First-principles data

HSE06 predicts that the (10-11) face of CoAs2O6 in P-31m (outermost layer half a plane of Co, subsurface O, from the bulk band edges) has an electron affinity of 4.8 eV.

r²SCAN gives the (100) surface of SrCaTi2O6 in Pmc21 (ending in SrO over O, from the bulk band edges) an electron affinity of 0.9 eV.

HSE06 predicts that the (11-20) face of Y6IrO12 in R-3 (outermost layer Y, subsurface O, from the bulk band edges) has an electron affinity of 2.8 eV.

r²SCAN gives the (010) face of Zn2InTaN4 in Pmn2_1 (outermost layer Zn2N2, subsurface InTaN, from the bulk band edges) an electron affinity of 3.8 eV.

r²SCAN predicts that the (001) face of Ga2GeSe in I-42d (outermost layer half a plane of Ga, subsurface GeSe, from the bulk band edges) has an electron affinity of 4.0 eV.

HSE06 gives the (021) face of BaAs2O6 in C2/c (outermost layer 3 O, subsurface O, from the bulk band edges) an electron affinity of 3.4 eV.

HSE06 predicts that the (10-10) face of Na3Ca3AlP4 in P6_3mc (outermost layer Ca, subsurface 2 Na, from the bulk band edges) has an electron affinity of 0.9 eV.

HSE06 gives the (001) face of Tm(OH)2Cl in P2_1/m (outermost layer Cl, subsurface H, from the bulk band edges) (remark: 4f levels left out) an electron affinity of 2.0 eV.

r²SCAN predicts that the (100) face of MnV4Se8 in F-43m (outermost layer 2 Se, subsurface 2 Se and 2 V, from the bulk band edges) has an electron affinity of 5.2 eV.

HSE06 predicts that the (11-20) face of MgPdO3 in R3c (outermost layer O, subsurface 2 O, from the bulk band edges) has an electron affinity of 6.1 eV.

HSE06 gives the (010) face of Ba2LaAg5S6 in C2/m (outermost layer Ba2LaAg5S6, subsurface Ba2LaAg5S6, from the bulk band edges) an electron affinity of 2.7 eV.

HSE06 predicts that the (131) face of Ca5SnTe6 in C2/m (outermost layer Ca5SnTe6, subsurface Ca5SnTe6, from the bulk band edges) has an electron affinity of 2.5 eV.